Computed values

At the MACE-MPA-0 (machine-learned potential) level, the neutral oxygen vacancy in trigonal SrRuAlO₆ (P312, No. 149) (27-atom supercell, elemental reference states) shows an E_f of 0.4 eV.
At the TM level, a cubic YPo(001) slab (Fm3̄m, No. 225) (film thickness 15.6 Å) (remark: doubtful: it includes the strain energy of another functional's geometry) shows a surface energy of 0.3 J m-2.
At the GGA-PBEsol level, a neutral Al vacancy (next to 2 N) in Ga3Al3NAs5 (Pm) (24-atom cell, from the pure elements) shows an E_f of 2.9 eV.
According to r²SCAN+SOC, cubic MgRh₂ (Fd3̄m, No. 227) has an average DOS within approximately ±0.4 eV of the Fermi level of 0.926 states/eV per atom.